DFT results

Sc₁₇CO₆N₁₀ [C2/m]; DFT-PBEsol; density 4.47 g/cm³; energy above competing phases 12 meV/atom; states at Fermi level 0.17 per eV per atom
KZnH₂F [Pnma]; DFT-r2SCAN; density 2.58 g/cm³; energy above competing phases 133 meV/atom; cohesive energy 2.61 eV/atom
MnVSiO₄ [Imma]; r2SCAN+U; density 4.59 g/cm³; energy above competing phases 27 meV/atom
Co₂Al₂Si [P-3m1]; DFT-r2SCAN; density 5.24 g/cm³; energy above competing phases 31 meV/atom; cohesive energy 4.71 eV/atom; states at Fermi level 0.59 per eV per atom
LuCuO₂ [R-3m]; DFT-r2SCAN; density 7.76 g/cm³; energy above competing phases 31 meV/atom; cohesive energy 6.05 eV/atom
Y₂Ti₂O₇ [P-1]; DFT-r2SCAN; density 4.85 g/cm³; energy above competing phases -24 meV/atom; cohesive energy 7.07 eV/atom; vs observed: Y2Ti2O7 (pyrochlore, Fd-3m): density 5.03 g/cm³ (directly measured density)
MgAl₂Te₄ [I-4]; r2SCAN+rVV10; density 4.33 g/cm³; energy above competing phases -19 meV/atom; cohesive energy 3.45 eV/atom
YbS2 [Pa-3]; DFT-r2SCAN; density 5.63 g/cm³; energy above competing phases 200 meV/atom; cohesive energy 4.18 eV/atom
Cd₃SiP₂S₂ [P-4m2]; DFT-r2SCAN; density 4.40 g/cm³; energy above competing phases 81 meV/atom; cohesive energy 3.04 eV/atom
Li2AlC [R3m]; DFT-r2SCAN; density 1.38 g/cm³; energy above competing phases 225 meV/atom; cohesive energy 3.55 eV/atom; states at Fermi level 0.15 per eV per atom
In₂GaAlSiTe₄ [P1]; r2SCAN+rVV10; density 5.11 g/cm³; energy above competing phases 35 meV/atom; cohesive energy 3.35 eV/atom
CaSc₂Se₃ [P-3m1]; DFT-r2SCAN; density 4.61 g/cm³; energy above competing phases 33 meV/atom; cohesive energy 4.92 eV/atom; states at Fermi level 0.37 per eV per atom